First-principles data

LuCo2 (space group I41/amd) by DFT (PBE) → anisotropy field μ_0H_K calculated self-consistently with PBE 3.4 T, dimensionless magnetic hardness κ calculated self-consistently with PBE 1.80, upper limit of (BH)_max (PBE, self-consistent) 53 kJ/m³, magnetization μ_0M (PBE) 0.52 T